Simulation summary

| Crystal | Case | Theory | Remark | Bader charge on the attacked P atom [e] | Leaving O Bader charge [e] |
|---|---|---|---|---|---|
| borophosphosilicate glass with a 3:2:14 molar ratio of boron to phosphorus to silicon (model composition Si28B6P4O75) | reaction P-O + CH3OH → P-OCH3 + H-O of one molecule with one P-O bond, at one 1.57 Å bond picked for a low product, with the attacked P bonded to 4 O, and the leaving O to 1 P and 1 Si at an angle of 151° to the bond, before the molecule comes | r2SCAN+rVV10 | the glass is a bond-switching model | 3.77 | -1.60 |